Computed values

Q: What does r²SCAN+rVV10 give for the reaction C=C + H2O → C(OH)-CH of one molecule with one C=C bond in C96H54 model of a-C:H at 36 at% H (at one 1.34 Å bond picked for a low transition state, with the attacked C bonded to 3 C, and the double bond's other C to 1 H and 2 C at angles of 116° and 128° to the bond, at the transition state) (remark: the glass is a bond-switching model)?
A: The partial charge of the attacked carbon from Bader analysis is -0.03 e, the Bader charge of the double bond's other C is -0.10 e, the Bader charge of the oxygen from the molecule is -1.17 e and the Bader charge of the transferred hydrogen is 0.36 e.